{"formula": "ZnSiN2", "sg": "R-3m", "xc": "PBEsol+D3(BJ)", "direction-averaged hole mass mh (harmonic mean) [mₑ]": 0.668}
{"formula": "GeZr4S3Se7", "sg": "P3m1", "xc": "HSE06+D3(BJ)", "remark": "doubtful: the gap is so narrow that the bands may be inverted", "direction-averaged hole mass mh (harmonic mean) [mₑ]": 0.278}
{"formula": "KNa2SbSeS3", "sg": "Cm", "xc": "r2SCAN", "direction-averaged hole mass mh (harmonic mean) [mₑ]": 1.611}
{"formula": "Ge2Y2S5", "sg": "P-3m1", "xc": "revTPSS", "direction-averaged hole mass mh (harmonic mean) [mₑ]": 0.804}
{"formula": "PbSn4Te5", "sg": "R-3m", "xc": "BLYP", "remark": "doubtful", "direction-averaged hole mass mh (harmonic mean) [mₑ]": 0.089}
{"formula": "Cd6Te5Se", "sg": "Cm", "xc": "PBEsol", "direction-averaged hole mass mh (harmonic mean) [mₑ]": 0.144, "VRH shear modulus G [GPa]": 13.98, "polycrystalline Young's modulus (Hill) [GPa]": 37.80, "largest normal-mode wavenumber at the simulation cell's Brillouin-zone center [1/cm]": 175.0, "mixing energy relative to CdSe and CdTe in the R3m structure [meV per atom]": 7.597, "VRH Poisson's ratio": 0.352}
{"formula": "KNaCa2Cl2Br4", "sg": "Amm2", "xc": "r2SCAN", "direction-averaged hole mass mh (harmonic mean) [mₑ]": 1.456, "largest normal-mode wavenumber at the simulation cell's Brillouin-zone center [1/cm]": 236.6, "mixing energy relative to KCaClBr2 and NaCaClBr2 in the Cmcm structure [meV per atom]": 2.669}
{"formula": "Ba2Ag5SbSe5S", "sg": "Cm", "xc": "r2SCAN", "direction-averaged hole mass mh (harmonic mean) [mₑ]": 0.880}
{"formula": "Pb3Sn2S3Se2", "sg": "R3m", "xc": "HSE06", "remark": "doubtful", "direction-averaged hole mass mh (harmonic mean) [mₑ]": 0.095}
{"formula": "TiSn2S4Se2", "sg": "P-3m1", "xc": "vdW-DF3-opt1", "remark": "doubtful: the gap is so narrow that the bands may be inverted", "direction-averaged hole mass mh (harmonic mean) [mₑ]": 0.397}
{"formula": "NaInS2", "sg": "P3m1", "xc": "r2SCAN", "remark": "doubtful", "direction-averaged hole mass mh (harmonic mean) [mₑ]": 0.751}
{"formula": "Ag2CdSnS2Se2", "sg": "Fmm2", "xc": "r2SCAN", "direction-averaged hole mass mh (harmonic mean) [mₑ]": 0.188}
{"formula": "Ba4SeS3I4", "sg": "C2", "xc": "PBEsol", "remark": "doubtful", "direction-averaged hole mass mh (harmonic mean) [mₑ]": 1.387}
{"formula": "SrNiTeO6", "sg": "P312", "xc": "PBEsol", "direction-averaged hole mass mh (harmonic mean) [mₑ]": 3.231, "VRH shear modulus G [GPa]": 50.99, "polycrystalline Young's modulus (Hill) [GPa]": 132.0, "second-order elastic constant C11 [GPa]": 226.0, "second-order elastic constant C12 [GPa]": 96.57}
{"formula": "Mg2Cd2Hg2Te5S", "sg": "C2", "xc": "PBEsol", "direction-averaged hole mass mh (harmonic mean) [mₑ]": 0.156, "VRH shear modulus G [GPa]": 13.75, "polycrystalline Young's modulus (Hill) [GPa]": 37.19, "largest normal-mode wavenumber at the simulation cell's Brillouin-zone center [1/cm]": 310.1, "mixing energy relative to MgCdHgS3 and MgCdHgTe3 in the Imm2 structure [meV per atom]": -5.078, "VRH Poisson's ratio": 0.352}
{"formula": "CuAg2Al3S6", "sg": "C2", "xc": "r2SCAN", "direction-averaged hole mass mh (harmonic mean) [mₑ]": 0.767, "largest normal-mode wavenumber at the simulation cell's Brillouin-zone center [1/cm]": 457.2, "mixing energy relative to CuAlS2 and AgAlS2 in the P-4m2 structure [meV per atom]": 16.69}
{"formula": "Pb6ZnTe7", "sg": "I4/mmm", "xc": "r2SCAN", "direction-averaged hole mass mh (harmonic mean) [mₑ]": 0.199}
{"formula": "SrAsH", "sg": "P2_1/m", "xc": "PBEsol+D3", "direction-averaged hole mass mh (harmonic mean) [mₑ]": 0.218}
{"formula": "CdAl4As4S", "sg": "R3m", "xc": "r2SCAN", "direction-averaged hole mass mh (harmonic mean) [mₑ]": 0.327}
{"formula": "Rb2LaBiS4", "sg": "P2/m", "xc": "PBEsol", "direction-averaged hole mass mh (harmonic mean) [mₑ]": 0.647, "VRH shear modulus G [GPa]": 22.91, "polycrystalline Young's modulus (Hill) [GPa]": 57.98, "VRH Poisson's ratio": 0.265, "polycrystalline longitudinal sound velocity [km/s]": 3.925}
{"formula": "TlTeH", "sg": "P-1", "xc": "TASK", "remark": "doubtful: the gap is so narrow that the bands may be inverted", "direction-averaged hole mass mh (harmonic mean) [mₑ]": 1.419}
{"formula": "Sr2AlBiO6", "sg": "I4/m", "xc": "HLE16", "remark": "doubtful", "direction-averaged hole mass mh (harmonic mean) [mₑ]": 1.706}
{"formula": "KCdP", "sg": "P4/nmm", "xc": "PBEsol", "remark": "doubtful", "direction-averaged hole mass mh (harmonic mean) [mₑ]": 0.510}
{"formula": "Cs2TiCl4Br2", "sg": "C2/m", "xc": "LDA", "remark": "doubtful", "direction-averaged hole mass mh (harmonic mean) [mₑ]": 2.619}